transition-state theory with Eckart tunneling on PBE0-D3(BJ)//ωB97X-D3(BJ) run on protolytic cleavage of a ligand from TiBr4 by (CH3)2NNH2 yielding Ti(CH3N(CH3)NH)Br3 and HBr in the gas phase (remark: the same calculation in ωB97M-V missed its lab check on rates) finished: log₁₀ of the rate coefficient in cm³ molecule⁻¹ s⁻¹ at 100 °C in the high-pressure limit = -15.0, log₁₀ of the rate coefficient in cm³ molecule⁻¹ s⁻¹ at 200 °C in the high-pressure limit = -15.1, log₁₀ of the rate coefficient in cm³ molecule⁻¹ s⁻¹ at 300 °C in the high-pressure limit = -15.1, log₁₀ of the rate coefficient in cm³ molecule⁻¹ s⁻¹ at 400 °C in the high-pressure limit = -15.0